DFT results

Cs2Rh2NiS4 in Cmme, -1.6% biaxial strain in the (001) plane | PBEsol | energy relative to the unstrained cell: 2.429 meV/atom | mean in-plane stress, positive in tension: -1.007 GPa
CsRbNiH4 in I-4m2 | PBEsol | lowest optical phonon at the zone centre (negative if imaginary): 43.27 cm⁻¹